compound, system, functional, remark, rigid-layer shear (C) mode frequency [1/cm], rigid-layer breathing mode frequency [1/cm]
a bilayer of GaSe-type In2SSe (S-In-In-Se from the bottom) on GaSe-type In2SSe (Se-In-In-S from the bottom) in AbbA BaaB stacking, "sites lettered from the bottom, anions in capitals", optB86b-vdW, not checked against measurements, 14.2, 26.3
bilayer of HfSSe (S-Hf-Se from the bottom) on HfSSe (Se-Hf-S from the bottom) in AcB CbA stacking, "stacking sequence read from the bottom up, capital letters denote anions", optB86b-vdW, not checked against measurements, 9.2, 27.8